Calculated properties

AlN, Cr at an interstitial site, q = +3, 3 unpaired spins by r2SCAN -> distance from Cr to Al (the 2 nearest Al) 2.33 Å, stretching force constant between Cr and Al (the 2 nearest Al) 10.6 eV/Å², distance from Cr to N (the 6th nearest N) 2.36 Å, stretching force constant between Cr and N (the 6th nearest N) -1.4 eV/Å², distance from Cr to Al (the 3rd nearest Al) 2.42 Å, stretching force constant between Cr and Al (the 3rd nearest Al) 8.2 eV/Å²